Ag$_4$ZnF$_6$ in P4/mnc was studied in r2SCAN, where its average Ag Bader charge equals 0.77 e, its average Zn Bader charge equals 1.45 e and its average F Bader charge equals -0.75 e.

Within r²SCAN + spin-orbit coupling, AlVO$_4$ in Cmcm is found to have a valence-band spin splitting of 0.00 meV, a valence-band spin-splitting coefficient α of 0.00 eV Å, a magnitude of the conduction-band spin splitting of 0.00 meV and a spin-splitting coefficient α$_{CB}$ of 0.00 eV Å.

Within r²SCAN+U, β-Na$_2$CuP$_2$O$_7$ is found to have a mean combined spin moment of each Cu atom and the polarization it induces of 1 μB.

Mg$_2$Pd$_2$Ga$_3$ in C2/m was studied in r2SCAN, where its lightness (L*) equals 83, its a* value equals 1, its yellowness (b*) equals 3 and its chroma (C*$_{ab}$) equals 3.

Within r2SCAN, SrPb(OH)$_2$Br$_2$ in Cm is found to have a bulk modulus B of 29 GPa.

Fe$_6$RhIr$_3$ in P2$_1$/m was studied in r2SCAN, where its formation energy equals -0.18 eV atom⁻¹.

Zr$_5$AuSb$_3$ in P6$_3$/mcm was studied in r2SCAN, where its lightness (L*) equals 75, its a* value equals 0.00, its yellowness (b*) equals 7 and its chroma (C*$_{ab}$) equals 7.

Sc$_6$GaP$_2$S$_3$ in C2/m was studied in r2SCAN, where its 3d-projected electron count per Sc site in the occupied bands equals 1.9, its normalized first moment of the occupied Sc 3d projected density of states about E$_F$ equals -3.08 eV, its 4s-projected electron count per Ga site in the occupied bands equals 1.3, its normalized first moment of the occupied Ga 4s projected density of states about E$_F$ equals -6.29 eV, its 4p-projected electron count per Ga site in the occupied bands equals 2.6 and its normalized first moment of the occupied Ga 4p projected density of states about E$_F$ equals -1.51 eV.

Within r2SCAN, ScCu$_4$ZnAl$_2$ in R$\bar{3}$m is found to have a computed bandgap of 0.00 eV.

Ca2YbSe3 in P-3m1 was studied in HSE06, where its computed bandgap equals 1.42 eV.

Within r2SCAN, HfTiMoZn in P4mm is found to have a density of states at the Fermi level of 0.85 per eV per atom.

InGa2Sn3 in Pn-3m was studied in r2SCAN, where its shortest Ga–Sn bond length equals 2.95 Å and its shortest In–Ga bond length equals 2.95 Å.

Within HSE06, HgGe2I4 in R-3m is found to have a computed bandgap of 2.42 eV.

Within r²SCAN+rVV10, LaAuTe in P4/nmm is found to have a wavelength of the dip in R(λ) of 410 nm and a reflectivity at the bottom of the spectral dip of 35 %.

KCuF$_6$ in C2/m was studied in r2SCAN, where its absolute value of eQV_zz/h at the copper nucleus equals 0.853 MHz and its highest zero-field quadrupole resonance frequency of the Cu nuclei equals 0.461 MHz.

Mg$_6$ZnGa$_2$ in Immm was studied in r2SCAN, where its 3d-projected electron count per Zn site in the occupied bands equals 10, its normalized first moment of the occupied Zn 3d projected density of states about E$_F$ equals -7.44 eV, its 4s-projected electron count per Ga site in the occupied bands equals 1.7, its normalized first moment of the occupied Ga 4s projected density of states about E$_F$ equals -6.29 eV, its 4p-projected electron count per Ga site in the occupied bands equals 3.8 and its normalized first moment of the occupied Ga 4p projected density of states about E$_F$ equals -1.90 eV.